DFT results

With HISS, we obtain for B on Si's site with added H near the interface of pseudomorphic Si0.75Ge0.25 on Si(001) (z = 3.4 Å into Si, with z = 0 at interface 1) (remark: one site in one model; shallow levels aren't counted) a stable charge state across the Si0.75Ge0.25 band gap of 0.00 e.